DFT results

Task: estimate the RPBE//rev-vdW-DF2 result for BHCl2_ads on molybdenum (111) (remark: the same calculation in rev-vdW-DF2 missed its lab check on binding energies).
Answer: harmonic ΔG_ads at 200 °C, 10 Pa -0.39 eV, harmonic ΔG_ads at 300 °C, 10 Pa -0.13 eV and harmonic ΔG_ads at 400 °C, 10 Pa 0.12 eV